{"compound": "(110)-oriented tungsten with 4.7 × 10¹⁴ fluorine atoms/cm² added to its bare surface", "system": "recoil ejection of WF from the surface, collective kick of the WF unit (shared ligands in) along the surface normal, outward, 10 W–W, 1 W–F and 1 F–W bonds to the surface, W at −1.52 Å relative to the highest atom, 0.85 nm² cell, 0 K", "method": "r²SCAN", "mean d_W-W to the surface prior to the kick [Å]": 2.92, "W–F bond length to the surface before the recoil [Å]": 2.48, "F–W bond length to the surface before the recoil [Å]": 2.10, "d(W-F) within the group, prior to the kick [Å]": 2.13, "initial net Bader charge of the group [e]": -0.36, "Bader charge on the kicked W atom before the kick [e]": 0.32}